[harmonic transition-state theory on r²SCAN+rVV10//rev-vdW-DF2] the reaction CH3OH* → CH3O* + H* on Mo(321) precovered with 6.3 I per nm², 1.11 nm² cell (remark: the same calculation in rev-vdW-DF2 missed its lab check on clean surfaces' barriers; the layer rearranges into a higher form than its reference, and a lower one may exist): log10 of the forward rate constant in s⁻¹ (200 °C) = 9.2, log10 of the forward rate constant in s⁻¹ (300 °C) = 9.7, log10 of the forward rate constant in s⁻¹ (400 °C) = 10.1, log10 of the backward rate constant in s⁻¹ (300 °C, per site at unit coverages) = -2.5
[harmonic transition-state theory on r²SCAN+rVV10//rev-vdW-DF2] reaction Ru(Me-amd)2(CO)2* → Ru(CH3NC(CH3)NCH2)(Me-amd)(CO)2* + H* on Al-terminated RuAl(100) precovered with 14.9 Al per nm², 1.61 nm² cell, Me-amd: N,N'-dimethylacetamidinate (remark: the same calculation in rev-vdW-DF2 missed its lab check on clean surfaces' barriers; the surface itself rearranges; the layer is metastable; may be too fast, as any rise to the separated fragments isn't counted): log10 of the forward rate constant in s⁻¹ (200 °C) = -2.8, log10 of the forward rate constant in s⁻¹ (300 °C) = 0.0, log10 of the forward rate constant in s⁻¹ (400 °C) = 1.9, log10 of the reaction probability per collision from the gas (300 °C) = -1.3
[harmonic transition-state theory on optB88-vdW//rev-vdW-DF2] the reaction HiPr-amd* → iPr-amd* + H* on Ni/Si-terminated NiSi(010) (axes b < a < c), HiPr-amd: N,N'-diisopropylacetamidine, iPr-amd: N,N'-diisopropylacetamidinate (remark: the same calculation in rev-vdW-DF2 missed its lab check on barriers): log10 of the forward rate constant in s⁻¹ (200 °C) = 3.0, log10 of the forward rate constant in s⁻¹ (300 °C) = 4.8, log10 of the forward rate constant in s⁻¹ (400 °C) = 6.0, log10 of the backward rate constant in s⁻¹ (300 °C, per site at unit coverages) = -0.1, log10 of the reaction probability per collision from the gas (300 °C) = 0.0
[harmonic transition-state theory on r²SCAN+rVV10//rev-vdW-DF2] reaction Rh(acac)(cod)* + O* → Rh(cod)* + CH3C(O)2CHC(CH3)O* on Rh(111) precovered with 7.6 O per nm², 1.57 nm² cell, acac: acetylacetonate, cod: 1,5-cyclooctadiene (remark: the same calculation in rev-vdW-DF2 missed its lab check on clean surfaces' barriers; the layer rearranges into a higher form than its reference, and a lower one may exist; the layer has a lower arrangement that the search missed; the barrier may be too high, as the path starts above the reactants' lowest state; the search may have missed a lower arrangement of the layer; the barrier may be too low, as DFT didn't follow the whole path; DFT didn't follow the whole path; the slab's lower magnetic state isn't used; may be too fast, as any rise to the separated fragments isn't counted): log10 of the forward rate constant in s⁻¹ (200 °C, per site at unit coverages) = -6.0, log10 of the forward rate constant in s⁻¹ (300 °C, per site at unit coverages) = -2.8, log10 of the forward rate constant in s⁻¹ (400 °C, per site at unit coverages) = -0.7
[harmonic transition-state theory on optB88-vdW//rev-vdW-DF2] CH3CHCH2* → CH2CHCH2* + H* on Si-terminated IrSi(011) (b < a < c) with 5.1 Cl nm⁻² preadsorbed, cell cross-section 1.57 nm^2 (remark: the same calculation in rev-vdW-DF2 missed its lab check on clean surfaces' barriers; the layer rearranges into a higher form than its reference, and a lower one may exist): log10 of the forward rate constant in s⁻¹ (200 °C) = 9.5, log10 of the forward rate constant in s⁻¹ (300 °C) = 10.1, log10 of the forward rate constant in s⁻¹ (400 °C) = 10.6, log10 of the backward rate constant in s⁻¹ (300 °C, per site at unit coverages) = 10.2
[harmonic transition-state theory on rev-vdW-DF2] Langmuir–Hinshelwood step BH3* + Cl* → BH2* + HCl* on the (111) surface of Ir precovered with 7.8 Cl per nm², cell cross-section 1.03 nm^2 (remark: this method missed its lab check on clean surfaces' barriers; the layer rearranges into a higher form than its reference, and a lower one may exist; the search may have missed a lower arrangement of the layer; further bonds break past the saddle): log10 of the forward rate constant in s⁻¹ (200 °C, per site at unit coverages) = 4.2, log10 of the forward rate constant in s⁻¹ (300 °C, per site at unit coverages) = 5.8, log10 of the forward rate constant in s⁻¹ (400 °C, per site at unit coverages) = 6.9
[harmonic transition-state theory on optB88-vdW//rev-vdW-DF2] Hf(HF)NF2(a) → HfNF2(a) + HF(a), HfN(100), Hf/N termination (remark: the same calculation in rev-vdW-DF2 missed its lab check on barriers; a reactant or product has no intact minimum): log10 of the forward rate constant in s⁻¹ (200 °C) = 7.1, log10 of the forward rate constant in s⁻¹ (300 °C) = 8.2, log10 of the forward rate constant in s⁻¹ (400 °C) = 8.9
[harmonic transition-state theory on RPBE//rev-vdW-DF2] the reaction AlH(CH3)2Cl* → Al(CH3)2Cl* + H* on Al-terminated Al3Ta(110): log10 of the forward rate constant in s⁻¹ (200 °C) = 4.3, log10 of the forward rate constant in s⁻¹ (300 °C) = 5.6, log10 of the forward rate constant in s⁻¹ (400 °C) = 6.5, log10 of the backward rate constant in s⁻¹ (300 °C, per site at unit coverages) = 8.9
[harmonic transition-state theory on r²SCAN+rVV10//rev-vdW-DF2] the reaction Mo(PF3)5* → Mo(PF3)4* + PF3* on Mo/Si-terminated tetragonal MoSi2(110) (remark: the same calculation in rev-vdW-DF2 missed its lab check on barriers; only an estimate, as no saddle converged): log10 of the forward rate constant in s⁻¹ (200 °C) = 10.3, log10 of the forward rate constant in s⁻¹ (300 °C) = 10.7, log10 of the forward rate constant in s⁻¹ (400 °C) = 10.9, log10 of the backward rate constant in s⁻¹ (300 °C, per site at unit coverages) = -9.5
[harmonic transition-state theory on optB88-vdW//rev-vdW-DF2] CH3CH2I* → C2H5* + I* step on ruthenium(0001) carrying 1.9 preadsorbed 1,3-cyclohexadiene (chd) molecules per nm², 1.59 nm² cell, chd: 1,3-cyclohexadiene (remark: the same calculation in rev-vdW-DF2 missed its lab check on clean surfaces' barriers; further bonds break past the saddle): log10 of the forward rate constant in s⁻¹ (200 °C) = 11.8, log10 of the forward rate constant in s⁻¹ (300 °C) = 12.0, log10 of the forward rate constant in s⁻¹ (400 °C) = 12.1, log10 of the backward rate constant in s⁻¹ (300 °C, per site at unit coverages) = -0.3
[harmonic transition-state theory on RPBE//rev-vdW-DF2] the reaction Ni(tmeda)* → Ni* + tmeda* on Si-terminated NiSi2(111) precovered with 5.2 Cl per nm², 1.15 nm² cell, tmeda: tetramethylethylenediamine: log10 of the forward rate constant in s⁻¹ (200 °C) = 6.2, log10 of the forward rate constant in s⁻¹ (300 °C) = 7.3, log10 of the forward rate constant in s⁻¹ (400 °C) = 8.1, log10 of the backward rate constant in s⁻¹ (300 °C, per site at unit coverages) = 13.1
[harmonic transition-state theory on optB88-vdW//rev-vdW-DF2] the reaction TiCpCl2* → TiCl2* + (Cp)* on Si/Ti-terminated C54-TiSi2(131) (axes a < b < c) (remark: the same calculation in rev-vdW-DF2 missed its lab check on barriers; the barrier may be too low, as DFT didn't follow the whole path; a much lower path may exist; DFT didn't follow the whole path): log10 of the forward rate constant in s⁻¹ (200 °C) = 0.4, log10 of the forward rate constant in s⁻¹ (300 °C) = 2.7, log10 of the forward rate constant in s⁻¹ (400 °C) = 4.3, log10 of the backward rate constant in s⁻¹ (300 °C, per site at unit coverages) = 0.5
[harmonic transition-state theory on r²SCAN+rVV10//rev-vdW-DF2] reaction CuCl* + H* → Cu* + HCl* on Al/Cu-terminated θ-CuAl2(101) (remark: the same calculation in rev-vdW-DF2 missed its lab check on barriers; the saddle is only one stage's, and another may be higher; DFT didn't follow the whole path): log10 of the forward rate constant in s⁻¹ (200 °C, per site at unit coverages) = -5.1, log10 of the forward rate constant in s⁻¹ (300 °C, per site at unit coverages) = -1.8, log10 of the forward rate constant in s⁻¹ (400 °C, per site at unit coverages) = 0.5, log10 of the backward rate constant in s⁻¹ (300 °C, per site at unit coverages) = 11.8
[harmonic transition-state theory on r²SCAN+rVV10//rev-vdW-DF2] the reaction RhCl3* → RhCl2* + Cl* on Si-terminated MnP-type RhSi(011) (axes b < a < c) precovered with 12.6 Si per nm², 1.58 nm² cell (remark: the same calculation in rev-vdW-DF2 missed its lab check on clean surfaces' barriers; the surface itself rearranges; the layer rearranges into a higher form than its reference, and a lower one may exist; it may split as it lands; the search may have missed a lower arrangement of the layer; only an estimate, as no saddle converged; may be too fast, as any rise to the separated fragments isn't counted): log10 of the forward rate constant in s⁻¹ (200 °C) = 7.9, log10 of the forward rate constant in s⁻¹ (300 °C) = 8.6, log10 of the forward rate constant in s⁻¹ (400 °C) = 9.2
[harmonic transition-state theory on r²SCAN+rVV10//rev-vdW-DF2] reaction AlCpCl* → Al(Cp)* + Cl* on Al/Rh-terminated RhAl(110) (remark: the same calculation in rev-vdW-DF2 missed its lab check on barriers; an adsorbate's ring lies on the surface, and has nearly left its metal): log10 of the forward rate constant in s⁻¹ (200 °C) = 5.2, log10 of the forward rate constant in s⁻¹ (300 °C) = 6.8, log10 of the forward rate constant in s⁻¹ (400 °C) = 7.9
[harmonic transition-state theory on RPBE//rev-vdW-DF2] reaction Hf(Cp)* → Hf* + (Cp)* on Si-terminated HfSi(210) (axes b < c < a) (remark: a much lower path may exist): log10 of the forward rate constant in s⁻¹ (200 °C) = -9.9, log10 of the forward rate constant in s⁻¹ (300 °C) = -5.8, log10 of the forward rate constant in s⁻¹ (400 °C) = -3.0, log10 of the backward rate constant in s⁻¹ (300 °C, per site at unit coverages) = 9.1